First-principles data

[PET-OMAD-S (machine-learned potential)] ordered Hf1.5Zr0.5TaN3 (C2, no. 5), +2.4% axial strain along [001] at fixed cross-section: energy relative to the unstrained structure = 8.083 meV per atom, tension-positive uniaxial stress = 9.502 GPa
[MACE-MPA-0+D3(BJ) (machine-learned potential)] ordered W0.5Mo0.5SSe (P-6m2, no. 187), +2.4% biaxial strain parallel to (0001): energy relative to the unstrained structure = 18.14 meV per atom, half-trace of the in-plane stress tensor (compression negative) = 5.941 GPa